Task: estimate the r2SCAN result for the Ge3 N1 Nd5(10-12) surface (No. 193).
Answer: surface energy 1.1 J/m2

Task: estimate the r2SCAN result for Cs1 Se3 Sn1 (No. 2).
Answer: bulk modulus 15 GPa